{"formula": "TcCo4Sn6", "sg": "I-42m", "xc": "r2SCAN meta-GGA", "magnetic moment [μB per atom]": 0.00}
{"formula": "AlFe3Li4O8", "sg": "P-4m2", "xc": "r2SCAN+U", "magnetic moment [μB per atom]": 0.00}
{"formula": "cyanochroite (K2Cu(SO4)2·6H2O)", "xc": "r2SCAN+U+rVV10", "remark": "the magnetic order is undecided", "magnetic moment [μB per atom]": 0.03}
{"formula": "L12 scandium trialuminide", "xc": "r2SCAN meta-GGA", "magnetic moment [μB per atom]": 0.00}
{"formula": "Al3FeSc4", "sg": "P4/mmm", "xc": "r2SCAN meta-GGA", "remark": "the magnetic order is undecided", "magnetic moment [μB per atom]": 0.12}
{"formula": "AuCd-type PtMo", "xc": "r2SCAN meta-GGA", "magnetic moment [μB per atom]": 0.00}
{"formula": "Na4GeO4", "sg": "P-1", "xc": "r2SCAN meta-GGA", "magnetic moment [μB per atom]": 0.00}
{"formula": "Ir2Tb3Ge3", "sg": "Cmcm", "xc": "r2SCAN meta-GGA", "remark": "4f moments left out", "magnetic moment [μB per atom]": 0.00}
{"formula": "NiTb2B10", "sg": "Pbam", "xc": "r2SCAN meta-GGA", "remark": "4f moments left out", "magnetic moment [μB per atom]": 0.00}
{"formula": "pyrite-type magnesium peroxide", "xc": "r2SCAN meta-GGA", "magnetic moment [μB per atom]": 0.00}
{"formula": "LiSbS2", "sg": "C2/c", "xc": "r2SCAN meta-GGA", "magnetic moment [μB per atom]": 0.00}
{"formula": "CsCl-type HgCa", "sg": "Pm-3m", "xc": "r2SCAN meta-GGA", "magnetic moment [μB per atom]": 0.00}
{"formula": "BiAlCdTe", "sg": "R3m", "xc": "r2SCAN+rVV10", "magnetic moment [μB per atom]": 0.00}
{"formula": "Sn2BaCl6", "sg": "P-31m", "xc": "r2SCAN+rVV10", "magnetic moment [μB per atom]": 0.00}
{"formula": "Pd3Te8", "sg": "R-3m", "xc": "r2SCAN meta-GGA", "magnetic moment [μB per atom]": 0.00}
{"formula": "Zn3Hf2", "sg": "Cmcm", "xc": "r2SCAN meta-GGA", "magnetic moment [μB per atom]": 0.00}
{"formula": "POClF2", "sg": "Pnma", "xc": "HSE06+D3", "magnetic moment [μB per atom]": 0.00}
{"formula": "Y2VO5", "sg": "C2/c", "xc": "HSE06 hybrid DFT", "remark": "the magnetic order is undecided", "magnetic moment [μB per atom]": 0.12}
{"formula": "zirconium pentatelluride", "sg": "Cmcm", "xc": "rev-vdW-DF2", "magnetic moment [μB per atom]": 0.00}
{"formula": "LiCrC2O6", "sg": "R-3", "xc": "r2SCAN meta-GGA", "remark": "the magnetic order is undecided", "magnetic moment [μB per atom]": 0.30}
{"formula": "In2Si2O7", "sg": "C2/m", "xc": "r2SCAN meta-GGA", "magnetic moment [μB per atom]": 0.00}
{"formula": "Chevrel-phase Mo6SnSe8", "xc": "GGA-PBEsol", "magnetic moment [μB per atom]": 0.00}
{"formula": "In4Tm3Li", "sg": "P4/mmm", "xc": "r2SCAN meta-GGA", "remark": "4f moments left out; the magnetic order is undecided", "magnetic moment [μB per atom]": 0.04}
{"formula": "V2Li3Sb4", "sg": "P63/mmc", "xc": "r2SCAN meta-GGA", "magnetic moment [μB per atom]": 0.00}